DD-PBE0 on HSE06 geometries gives the phosphorus self-interstitial in zinc-blende indium(III) phosphide (No. 216) (charge +2, spin 1/2, about C3v symmetry, nucleus: P with 4 In at 2.50 to 2.57 Å, 4.93 Å from the atom with the most spin, mean of 3 alike) (remark: this charge is never the stable one; the isotropic part lacks core polarization) a ³¹P Fermi contact hyperfine constant of 20.5 MHz and a b(³¹P) (A∥ = a + 2b) of 3.69 MHz.